Simulation summary

formula; symmetry; functional; remark; magnetization M [μB/atom]
Cs₄SiTe₄; P4̄3n, no. 218; r²SCAN+rVV10; -; 0.0
Mo₁₅NbCa₈O₃₂; C2/m, no. 12; r²SCAN+U; -; 0.1
MnV₃Ta₂; R3̄m, no. 166; PBEsol; -; 0.0
MnNiAs; P-62m; r²SCAN; -; 0.0
LiGe₂As₃; Cc, no. 9; r²SCAN+rVV10; -; 0.0
NiLi₂OF₂; P4/nmm, no. 129; r²SCAN+rVV10; -; 0.0
SrAgAsO4; P21; HSE06; -; 0.0
Ba₂₄PoTe₁₅O₇₂; P3m1, no. 156; r²SCAN; -; 0.0
Pt₅Mg₂Si₃; P4/mbm, no. 127; r²SCAN+rVV10; -; 0.0
ZnCdSe₂; R3m, no. 160; r²SCAN+rVV10; -; 0.0
Th₂SbN₂; I4/mmm, no. 139; r²SCAN; -; 0.0
CaAlO₄B; Ccc2, no. 37; r²SCAN; -; 0.0
Al₄Nb₁₁; P2/m, no. 10; r²SCAN; -; 0.0
InSiSe3; P-31m; vdW-DF3-opt2; -; 0.0
Ag₃₂WSc₃₁; Im3̄m, no. 229; r²SCAN; -; 0.0
RhSr₁₅Ge₁₆O₄₈; Fmm2, no. 42; r²SCANh; the magnetic order is undecided; 0.0
CrCuTeO₆; Pc, no. 7; r²SCAN+U; -; 0.1
Ba(VO)2(AsO4)2; Cc; r²SCAN+U; the magnetic order is undecided; 0.0
MoSeS; P3̄m1, no. 164; r²SCAN+D4; -; 0.0
PbTb₂Te; I4₁/amd, no. 141; r²SCAN; 4f moments left out; 0.0
Cu₂CaSi; P2₁/c, no. 14; r²SCAN; -; 0.0
A15 V3Si; Pm-3n; r²SCAN; the magnetic order is undecided; 0.2
nickeline (NiAs); P63/mmc; PBEsol; -; 0.0
Pt₂Li; Fd3̄m, no. 227; r²SCAN; -; 0.0